Q: What does RPBE give for B1 ZrN (under biaxial strain of +1.5% in the (001) plane)?
A: The lowest q = 0 optical phonon frequency ν_opt (minus sign if imaginary) is 423.3 cm-1.

Q: What does GW (G0W0@PBE) give for cubic perovskite BaTiO3 (uniaxial ε_[001] = +2%, ε⊥ = 0)?
A: The calculated direct band gap is 3.107 eV.
Experimentally, unstrained BaTiO3 (Pm-3m) has a band gap of 3.41 eV (thermal gap from high-temperature equilibrium conductivity (above 600 C), conductivity minimum vs PO2).

Q: What does GGA-PBEsol give for Ni2Cu3 in C2/m (under biaxial strain of -2% in the (001) plane) (remark: doubtful)?
A: The density of states N(E) averaged over approximately EF ± 0.2 eV is 0.744 states/eV per atom.

Task: estimate the r2SCAN+D3(BJ) result for Sc2InN3 in P-3m1.
Answer: reciprocal of the direction-averaged inverse hole effective mass 0.417 m_0

Task: estimate the GGA-PBEsol result for NaNiO2 in P21/c (under biaxial strain of +1% in the (001) plane).
Answer: a 5.457 Å, lattice parameter b 3.036 Å, length of lattice vector c 5.007 Å, mass per unit volume 4.765 g/cm³, average nearest-neighbor distance 1.999 Å and minimum first-shell distance around Na 2.281 Å
Measurements on unstrained NaNiO2 (monoclinic low-temperature form, C2/m) find a density of 4.72 g/cm³.

Q: What does PET-OMat-S+D3(BJ) (machine-learned potential) give for CdZnP2S6 in C2 (-2% biaxial strain in the (001) plane)?
A: The strain energy per atom is 7.318 meV/atom and the ⟨σ∥⟩ (tension positive) is -2.925 GPa.

Task: estimate the GGA-PBEsol result for Zr4Al3 in P6/mmm (under biaxial strain of +1.2% in the (0001) plane).
Answer: density of states N(E) averaged over approximately EF ± 0.2 eV 0.512 states/eV per atom, strain energy per atom 4.261 meV/atom and ⟨σ∥⟩ (tension positive) 2.845 GPa

Q: What does PET-OMat-S (machine-learned potential) give for fcc Ni?
A: The K0 is 207 GPa.
In the lab, Ni (Fm-3m) shows a bulk modulus of 186 GPa (isothermal).

Task: estimate the r2SCAN meta-GGA result for zinc-blende HgSe in F-43m (+2.4% biaxial strain in the (111) plane).
Answer: strain energy per atom 8.447 meV/atom and ⟨σ∥⟩ (tension positive) 1.905 GPa

Q: What does revPBE give for InBP2 in P-4m2?
A: The modulus of rigidity (Hill average) is 53.88 GPa, the Hill Young's modulus EH is 133.8 GPa, the elastic stiffness constant C11 is 162.5 GPa, the elastic stiffness constant C12 is 27.81 GPa and the elastic stiffness constant C13 is 55.68 GPa.

Q: What does SevenNet-0 (machine-learned potential) give for SiZr3O8 in Pmm2?
A: The volume per atom is 11.5 Å³/atom.

Task: estimate the mBJ result for ordered Na0.25Li0.75H in Pmmm (under biaxial strain of -0.75% in the (100) plane) (remark: doubtful).
Answer: reciprocal of the direction-averaged inverse hole effective mass 1.125 m_0

Task: estimate the GGA-PBEsol result for Au4Pb2P3Sb in Cm.
Answer: formation energy per atom -0.03 eV/atom

Q: What does PBE+U give for Zn2SnGeO6 in R3 (under biaxial strain of +3% in the (10-10) plane)?
A: The calculated direct band gap is 1.072 eV.

Task: estimate the rVV10 result for SbNbSe4 in P-6m2.
Answer: mass per unit volume 5.843 g/cm³, average nearest-neighbor distance 2.755 Å, a 3.628 Å, length of lattice vector c 13.22 Å and average Se-site bond length (3 nearest neighbors) 2.755 Å

Q: What does PET-OMat-S (machine-learned potential) give for wurtzite MgTe (under biaxial strain of +1% in the (0001) plane)?
A: The strain energy per atom is 1.324 meV/atom and the ⟨σ∥⟩ (tension positive) is 0.610 GPa.